| compound | space group | system | functional | computed band gap [eV] | experiment |
|---|---|---|---|---|---|
| Ca2PdZn2 | C2/m | - | HISS | 0.00 | - |
| AlInN2 | No. 156 | pressurized to 2.5 GPa | ωB97X | 7.06 | Al0.5In0.5N (alloy, wurtzite, P63mc): optical gap = 2.56 eV (film, sputtered on sapphire, degenerate n-type 10^20-10^21 cm-3, Burstein-Moss shifted) |
| SnPb3S4 | No. 166 | - | TPSSh | 0.48 | - |
| Au4Ti | No. 87 | - | mBEEF | 0.00 | - |